Computed values

harmonic transition-state theory on RPBE//rev-vdW-DF2 run on reaction AlH3(N(CH3)3)* → AlH2(N(CH3)3)* + H* on Al-terminated Al3Ta(110) precovered with 7.2 Br per nm², 1.4 nm² surface supercell (remark: the surface itself rearranges; the layer has a lower arrangement that the search missed; may include a further rebuilding of the surface; may be too fast, as any rise to the separated fragments isn't counted; the reactant is unbound in this method, so this means little) finished: log10 of the forward rate constant in s⁻¹ at 200 °C = 0.3, log10 of the forward rate constant in s⁻¹ at 300 °C = 2.2, log10 of the forward rate constant in s⁻¹ at 400 °C = 3.5
GGA-PBEsol run on Ca+Ge co-substituted GaN in the zinc blende structure (cation site fractions: Ca 12.5%, Ge 12.5%), zero pressure, one Ga36Ca6Ge6N48 SQS (remark: the same calculation in HSE06 missed its lab check) finished: calculated band-gap energy (counting any defect levels) = 1.03 eV
r2SCAN meta-GGA run on ordered Hf0.5Zr0.5O2 in Pc, silicon-carbon pair (Si_Hf–C_O), polar orthorhombic phase, Hf and Zr in alternate (001) planes, charge -2, at a 4-fold site of O, C1 symmetry, local vibrational mode: the 2nd highest of 3 (remark: its lab check passed, but had no case like this; the structure may be metastable in r2SCAN) finished: ²⁸Si→³⁰Si isotope shift of the harmonic frequency for the defect's Si atom = -4.9 cm-1
r2SCAN+rVV10 run on alpha-cristobalite SiO2 (101) surface carrying 4.9 × 10¹⁴ single silanols/cm², band of the umbrella of CH3 bonded to Si (3 modes per cell) at the reacting site before the step O-SiMe3* + SiH2(NEt2)2 → O-SiH2(NEt2)* + SiMe3(NEt2) (earlier: SiMe3(NMe2) binds at O-H and loses NMe2 as HNMe2), 1.6 nm² supercell (remark: such values missed their lab check in r2SCAN+rVV10) finished: harmonic vibrational frequency of the band's lowest mode = 1268 cm-1, max. harmonic freq. in the band = 1279 cm-1
r2SCAN meta-GGA run on (Ca, Hf)-codoped w-GaN with Ca on 16.7% and Hf on 16.7% of cation sites, biaxially strained (-2%) (0001) film, single Ga32Ca8Hf8N48 SQS, coherent polarization reversal through the layered hexagonal phase (remark: not checked against measurements) finished: ΔEsw (switching barrier) = 408.6 meV per formula unit, energy difference between the reversed and initial states at fixed dopant positions = -1.8 meV per formula unit, c-axis spontaneous polarization, half the polarization change on switching = 123.7 μC cm⁻²
r2SCAN+rVV10//rev-vdW-DF2 run on dissociation of adsorbed H2 into 2 adsorbed H on Si-terminated NiSi2(111) precovered with Ni at 13.0 atoms/nm², 1.15 nm² surface supercell (remark: the same calculation in rev-vdW-DF2 missed its lab check on clean surfaces' barriers) finished: energy barrier for the surface reaction from the adsorbed initial state = 0.47 eV, ETS − E(separately adsorbed products) = 0.34 eV, ETS − E(gas-phase reactant) = -0.23 eV
HSE06 hybrid DFT run on wurtzite GaN in P63mc, O on N's site next to Zn on Ga's site, in its lowest form at each charge (remark: not checked against measurements) finished: lowest principal elastic dipole moment at charge 0 (positive sign: defect expands the lattice) = 1.8 eV, median of the three elastic dipole tensor eigenvalues for the defect with charge 0 (positive when the crystal tends to expand) = 2.1 eV, maximum eigenvalue of the elastic dipole tensor Pij for q = 0 (positive = expansive) = 2.5 eV
ωB97M-V/SMD//B3LYP-D4 run on intermediate in the aqueous cleavage of the Si-H bond of Si(OH)3-H by F⁻ with NH4⁺, 3 further explicit waters, etchant at 1 mol/L, its parts already together, associative path; at this point: adduct finished: Wiberg bond index of the Si–H bond to the leaving group = 0.81, charge of the central Si in Knizia's intrinsic atomic orbital scheme = 1.68 e, leaving H atom charge (IAO) = -0.27 e, Wiberg bond index of the newly formed Si–F bond = 0.45
r2SCAN molecular dynamics run on reconstructed amorphous InGaZnO4 with OH, then OH replaced by Cl at 6.9 per nm², recoil ejection of ZnCl from the surface, collective outward surface-normal recoil of 13.2 eV on ZnCl with its co-shared ligands, 3 Zn-O, 1 Zn-Cl and 2 Cl-Zn substrate bonds, Zn 1.70 Å below the highest atom, 1.16 nm² cell, 0 K, one trajectory (remark: a learned potential made the glass) finished: magnetic moment enclosed by the atom-centred spheres of the ZnCl at a simulation time of 87.88 fs = 0.00 μB, magnetic moment enclosed by the atom-centred spheres of the ZnCl at a simulation time of 104.1 fs = 0.00 μB, magnetic moment enclosed by the atom-centred spheres of the ZnCl at a simulation time of 122.69 fs = 0.00 μB, magnetic moment enclosed by the atom-centred spheres of the ZnCl at a simulation time of 147.45 fs = 0.00 μB, magnetic moment enclosed by the atom-centred spheres of the ZnCl at a simulation time of 174.27 fs = 0.21 μB, magnetic moment enclosed by the atom-centred spheres of the ZnCl at a simulation time of 208.25 fs = 0.42 μB
optB88-vdW//rev-vdW-DF2 run on reaction Ti(CH3)2Cp2(g) + 4 SiH3Cl(g) → TiSi2(s) + 2 SiCl2(g) + 5 C2H4(g) + 2 CH4(g) (remark: this method missed its lab check, putting depositions too far uphill) finished: reaction energy from total electronic energies = 1.25 eV, Gibbs free energy of reaction at 200 °C and 1 bar partial pressure of each gas = -1.27 eV, Gibbs free energy of reaction at 300 °C and 1 bar partial pressure of each gas = -1.89 eV, Gibbs free energy of reaction at 400 °C and 1 bar partial pressure of each gas = -2.50 eV
PBEsol on r2SCAN geometries run on MoSi2 in I4/mmm, indium-for-molybdenum substitution (In_Mo) (remark: not checked against measurements; may not be converged with the cell's size) finished: heat of solution of indium (references: bulk In and bulk Mo) = 5.29 eV
rev-vdW-DF2 run on β-Si3N4(0001) with surface densities of 6.0 nm⁻² for OH and 6.0 nm⁻² for NH, band of the antisymmetric deformation of CH3 bonded to N (mixed with the umbrella of CH3 bonded to N; 12 modes per cell) at the reacting site after the step O-H* + Hf(NMe2)4 → O-Hf(NMe2)3* + HNMe2, 1.5 nm² supercell (remark: such values missed their lab check in r2SCAN+rVV10; the product may have lower forms) finished: intensity-weighted band center in the harmonic approximation = 1435 cm-1
HSE06 ΔSCF on r2SCAN+rVV10 geometries run on hydroxylated (-111) surface of monoclinic HfO2 with 2.3 terminal and 2.3 bridging OH groups per nm², C atom (bonded to 3 H and C; one of 2 alike) of intact adsorbed iPrOH, surface coverage 0.76 nm⁻² (remark: not checked against measurements) finished: C 1s XPS binding-energy shift relative to C bonded to 3 H and C in gaseous propan-2-ol, mean over 2 such atoms = -0.43 eV
r2SCAN with HSE06 band edges run on wurtzite BeO in P63mc, erbium-for-beryllium substitution (Er_Be), using elemental reference phases for the atomic chemical potentials (remark: the guest's 4f shell is frozen; not checked against measurements) finished: energy of defect formation with the Fermi level at the gap centre = 3.63 eV, equilibrium charge state for a mid-gap Fermi level = 1 e
RPBE on r2SCAN geometries run on Sb_i in amorphous Ni55W45, starting positions at the largest voids, after relaxation, mean over sites (remark: not checked against measurements; a learned potential made the glass) finished: E_sol (ref. bulk Sb) = 0.87 eV, E_sol(TS) of the lowest-barrier hop, ref. bulk Sb = 2.53 eV
r2SCAN meta-GGA run on additional Ag atom in phosphosilicate glass (PSG) containing one P atom for every eight Si atoms, +1 charge state, Fermi level at the middle of the gap, averaged over supercells using the most stable site in each (remark: not checked against measurements; the glass is a bond-switching model) finished: E_sol (ref. bulk Ag) = 1.28 eV, solution energy (atomic Ag reference) = -1.60 eV
HSE06 ΔSCF on r2SCAN+rVV10 geometries run on bare Si0.5Ge0.5(100), with buckled dimers (p(2×2)), C atom (bonded to H, 2 C and Ru; one of 8 alike) of intact adsorbed RuCp2, coverage 0.82 per nm² (remark: not checked against measurements; one random arrangement of the alloy; partly dissociated, with a bond stretched by over 18%; less sure, as electrons probably drifted into a level that the hole pulls down) finished: core-level C 1s binding-energy shift (relative to C bonded to H, 2 C and Ru in gaseous RuCp2) = -0.03 eV
rev-vdW-DF2 run on *MoCl5 → *MoCl4 + *Cl on Mo(110) predosed with aluminum to 14.3 atoms nm⁻², 1.12 nm² surface supercell (remark: this method missed its lab check on clean surfaces' barriers; the clean surface's value is doubtful) finished: ΔEa,app (covered − clean), with gas-phase reference states = 2.14 eV
PBEsol + defect scattering theory run on Al8Mo3 in C2/m, interstitial N next to a vacancy of Al, vacancy on the 4i Al site whose nearest neighbor is Al at 2.68 Å, cell with β = 101° (remark: not checked against measurements; only the initial slope, as a whole at.% may add far less; may not be converged with the cell's size) finished: Tr(Δρ0)/(3c) (c → 0) = 4310 μΩ cm per at.%
optB88-vdW//rev-vdW-DF2 run on reaction Al(C2H5)2(Cp)* → Al(C2H5)(Cp)* + C2H5* on Al/Cu-terminated η2-CuAl(001) (axes b < c < a) (remark: this method puts whole depositions too far uphill; an adsorbate's ring lies on the surface, and has nearly left its metal) finished: energy of reaction with all species adsorbed separately = -0.27 eV
r2SCAN meta-GGA run on an extra He atom in amorphous Ru50Ta50, in one cell, at the most stable site, with nearby atoms Ta 1.96, Ru 2.42, Ru 2.56 Å away (remark: a learned potential made the glass) finished: atoms-in-molecules (AIM) net charge on the He atom = -0.11 e, approximate partial atomic volume of helium = 11.3 Å^3, max. host atom displacement (Ru moves most) = 1.31 Å
rev-vdW-DF2 run on an antiparallel bilayer of PtS2 sliding from AbC AcB to AbC BaC stacking, at -2% biaxial strain, sites lettered from the bottom, anions in capitals (remark: not checked against measurements) finished: interlayer shear strength = 541 MPa
r2SCAN meta-GGA run on amorphous indium gallium zinc oxide with an atomic ratio of In:Ga:Zn = 4:2:3, O atom (bonded to 2 In and 2 Zn; 3.47 Å from the defect) at an O vacancy (charge 0; the missing O was bonded to 2 In and 2 Zn; nearest metals Zn at 1.8 Å, In at 1.9 Å, Zn at 2.1 Å, In at 2.4 Å and Ga at 3.4 Å) (remark: not checked against measurements; a learned potential made the glass; with the core hole its sign may differ) finished: initial-state ΔBE(O 1s) vs. the O mean in the defect-free film = -0.35 eV, initial-state chemical shift of the O 1s XPS binding energy from the same atom's defect-free value = 0.18 eV
HSE06 hybrid DFT run on rutile SnO2, indium-gallium pair (In_Sn–Ga_Sn), charge -1, spin 1/2, about Cs symmetry, nucleus: Sn with 6 O at 2.01 to 2.16 Å, 2.16 Å from the atom with the most spin (remark: the isotropic part lacks core polarization) finished: isotropic ¹¹⁹Sn hyperfine coupling constant A_iso = 141 MHz, axial component b of the tin-119 hyperfine tensor (A∥ = A_iso + 2b) = 6.89 MHz
r2SCAN meta-GGA run on interstitial H in amorphous In-Mg-O with an In/Mg atomic ratio of 5/1, model 6 (145 atoms/cell), Fermi level at EC, reservoir ½H2 (remark: a learned potential made the glass; the activation energy is too high, to judge by measurements on In-Ga-Zn oxides) finished: formation energy of the most stable site plus percolation barrier for migration, charge +1 = -0.22 eV
detailed balance with unit sticking on rev-vdW-DF2 run on Al(CH2CHCH2)(C2H5)2/NiAl(100) (Al-terminated) (remark: this method missed its lab check on binding energies; some starts fell apart, so it may be short-lived) finished: log10 of the desorption rate constant in s⁻¹ at 200 °C = -9.9, log10 of the desorption rate constant in s⁻¹ at 300 °C = -4.7, log10 of the desorption rate constant in s⁻¹ at 400 °C = -1.1
r2SCAN meta-GGA run on WC in P-6m2, WC prototype, tensile loading in the [0001] direction at fixed hydrostatic pressure P = 4 GPa, other stresses relaxed, stress and strain referenced to equilibrium at P (remark: past the first instability in r2SCAN) finished: volumetric strain at a tensile strain of 30% = 18.6 %, volumetric strain at a tensile strain of 32.5% = 19.9 %, volumetric strain at a tensile strain of 35% = 20.9 %
r2SCAN+rVV10 run on free-standing (-111) slab of monoclinic (P21/c) HfO2 with 6 cation layers, adsorbate-free, 2 Nd substituted for Hf and 1 O removed per 44 Å² cell, Nd one cation layer below the outermost (remark: not checked against measurements; includes a move of the O vacancy to the surface) finished: nearest oxygen vacancy–neodymium distance = 4.64 Å
r2SCAN on r2SCAN+rVV10 geometries run on bare Co(0001), C atom (in CO; bonded to O, and to 3 Co of the surface) of the adsorbed product of the step Mo(CO)6 → Mo(CO)5* + CO*, coverage 1.19 per nm² (remark: the product may have lower forms) finished: Bader atomic charge q(C) in the electronic ground state = 0.59 e, Bader charge of C with the core hole (hole charge included) = -0.07 e, ground-state local spin moment of C = -0.05 μB, μ_spin(C) with the core hole = -0.14 μB, Bader electron gain ΔN of the adsorbate in response to core ionization (overestimates the transferred charge) = 1.13
PBEsol ΔSCF on r2SCAN+rVV10 geometries run on hydroxylated β-Ga2O3(010) at a terminal OH coverage of 5.8 nm⁻² and a bridging OH coverage of 5.8 nm⁻², C atom (in C9H21O3Ti; bonded to H, O and 2 C; C-O 1.44 Å, C-C 1.51 to 1.52 Å; one of 2 alike) of the adsorbed product of the step O-H* + Ti(OiPr)4 → O-Ti(OiPr)3* + iPrOH, surface coverage 0.73 nm⁻² (remark: not checked against measurements; the product may have lower forms) finished: core-level C 1s binding-energy shift (relative to C bonded to H, O and 2 C in gaseous Ti(OiPr)4) = -0.61 eV
r2SCAN meta-GGA run on an extra Mo atom in amorphous Y2O3, charge +5, Fermi level at mid-gap, mean over cells' lowest sites (remark: not checked against measurements; a learned potential made the glass; the glass settled further in some cells) finished: E_sol (ref. bulk Mo) = 1.63 eV, solution energy (atomic Mo reference) = -3.99 eV
harmonic transition-state theory on optB88-vdW//rev-vdW-DF2 run on the reaction H2* + I* → HI* + H* on Si-terminated Mo5Si3(110) (remark: the same calculation in rev-vdW-DF2 missed its lab check on barriers) finished: log10(kf/s⁻¹) at 200 °C, per site at unit coverages = -5.2, log10(kf/s⁻¹) at 300 °C, per site at unit coverages = -2.6, log10(kf/s⁻¹) at 400 °C, per site at unit coverages = -0.8, log10 of the reverse rate coefficient in s⁻¹ per surface site at 300 °C, for unit coverages of the reacting species = 9.9